Calculated properties

LaAgGa$_{2}$Al [#119] by r2SCAN => N(E) within ~0.4 eV of E$_{F}$ 0.275 states/eV per atom